{"formula": "amorphous HfO₂ surface with an OH density of 6.7 nm⁻²", "case": "reaction O-H* + Hf(NMe2)4 → O-Hf(NMe2)3* + HNMe2 (Hf(NMe2)4 = tetrakis(dimethylamido)hafnium) at a full inhibitor layer of ethanethiol (bound by EtSH + OH* → C2H5S* + H2O; 3.3 per nm²), surface cell area 1.19 nm², p = 10 Pa", "xc": "transition-state theory on HSE06-D3(BJ)//r²SCAN+rVV10", "remark": "not checked against measurements; from a constrained structure, not a true saddle; one patch of a glass that a learned potential made; with estimated vibrations", "log10 of the net rate per site in s⁻¹ at 150 °C, for this reaction in the absence of competing ones": -8.1, "log10 of the net rate per site in s⁻¹ at 250 °C, for this reaction in the absence of competing ones": -7.6, "log10 of the net rate per site in s⁻¹ at 350 °C, for this reaction in the absence of competing ones": -7.2}
{"formula": "bare W(110)", "case": "reaction [S]* + HfCl4 → Cl* + [S]HfCl3* at a full inhibitor layer of benzenethiol (bound by PhSH → C6H5* + S* + ½ H2; 2.0 per nm²), 1.48 nm² cell, gas at 10 Pa", "xc": "transition-state theory on optB88-vdW//r²SCAN+rVV10", "remark": "not checked against measurements; the product can fall back, so it assumes a further step that takes 1 s; with estimated vibrations", "log10 of the net rate per site in s⁻¹ at 150 °C, for this reaction in the absence of competing ones": -3.0, "log10 of the net rate per site in s⁻¹ at 250 °C, for this reaction in the absence of competing ones": -4.9, "log10 of the net rate per site in s⁻¹ at 350 °C, for this reaction in the absence of competing ones": -6.3}